Simulation summary

[r²SCAN+rVV10] K3Sb2 (C2/c), (110) surface, 6.4 Å film: surface energy per unit area = 0.25 J/m^2